Computed values

When the band of the torsion of OH bonded to Si (one mode per cell) at the reacting site before the step O-H* + SiMe3(NEt2) → O-SiMe2(NEt2)* + CH4 on OH-terminated amorphous SiO2 (4.1 OH nm⁻²) (cell area 1.5 nm²) is calculated with PBEsol (remark: not checked against measurements; one small patch, and a learned potential made the glass; less sure, as it couples to atoms that were held; rough, from few k-points), the infrared intensity (per cell, summed over both in-plane directions) is 6.9 km/mol.